First-principles data

Crystal & Case & Theory & Remark & ¹⁷O QCC (C_Q) [MHz] \\
\hline
a-InGaZnO4 (low density, 5.24 g/cc) & O atom (bonded to 1 In, 1 Ga and 1 Zn; 2.70 Å from the defect) at an O vacancy holding two H (charge +2; as one H on metal and a hydroxyl; the missing O was bonded to 2 Ga and 2 Zn; nearest metals Ga at 1.8 Å, Ga at 1.9 Å, Zn at 2.6 Å, Zn at 3.4 Å and Zn at 3.6 Å) & HSE06 on r2SCAN geometries & such values missed their lab check; a learned potential made the glass; includes a lasting rearrangement of the glass & 5.38 \\